Simulation summary

1. Ge6Si3C [R3m], +1.2% biaxial strain in the (0001) plane: r2SCAN strain normal to the (0001) plane -0.421 %
2. Mo2SSe2Te [No. 156], +1% biaxial strain in the (0001) plane: r²SCAN+rVV10 strain normal to the (0001) plane -0.469 %
3. Ga3AlAs3Sb [No. 160], -1.2% biaxial strain in the (0001) plane: HSE06 strain normal to the (0001) plane 0.569 %
4. Ti3Si4C7 [No. 160], +2.4% biaxial strain in the (0001) plane: r2SCAN strain normal to the (0001) plane -1.050 %
5. Sc4RhCo2Hg [No. 166], +2.4% biaxial strain in the (0001) plane: PBEsol strain normal to the (0001) plane -2.253 %
6. Ge3Sc2Se3Te3 [No. 160], +3.6% biaxial strain in the (0001) plane: r²SCAN+rVV10 strain normal to the (0001) plane -3.877 %
7. HfPt2Se5Te [P3m1], +1.5% biaxial strain in the (0001) plane: r²SCAN+rVV10 strain normal to the (0001) plane -2.209 %
8. Al2B3P4As [No. 160], -2% biaxial strain in the (0001) plane: r2SCAN strain normal to the (0001) plane 0.663 %
9. C40 CrSi2 [P6222], +1.5% biaxial strain in the (0001) plane: HSE06 strain normal to the (0001) plane -0.715 %
10. NbSn2S2Se4 [P3m1], +1.2% biaxial strain in the (0001) plane: r²SCAN+D3(BJ) strain normal to the (0001) plane -1.333 %
11. HgCdSTe [No. 160], -1% biaxial strain in the (0001) plane: r2SCAN strain normal to the (0001) plane 0.854 %
12. LaB4C4 [No. 187], +1.2% biaxial strain in the (0001) plane: r2SCAN strain normal to the (0001) plane -0.279 %